We ran r2SCAN on r2SCAN+rVV10 geometries on an m-ZrO₂ (1̄11) slab in vacuum (P21/c, 6 cation layers) (bare, doped with 1 Y for Zr and 1 interstitial H per 44 Å² cell, dopants in the middle layers) (remark: not checked against measurements) and found that its energy of solution with bixbyite Y₂O₃ and H₂O as reactants and monoclinic ZrO₂ as product is 0.080 eV per Y and its magnitude of the doping-induced change in the vacuum-level step is 0.15 eV.

We ran PBEsol on r2SCAN+rVV10 geometries on an m-Hf₀.₅Zr₀.₅O₂ (1̄11) slab in vacuum (P21/c, 6 cation layers) (Hf and Zr in alternate planes, with 2 H2O taken up on each face, doped with 2 Y for Hf and 1 O vacancy per 44 Å² cell, dopants in the second cation layer at the face with the higher vacuum level before doping) (remark: not checked against measurements) and found that its energy of solution of cubic bixbyite Y₂O₃ with formation of monoclinic HfO₂ is 0.503 eV per Y.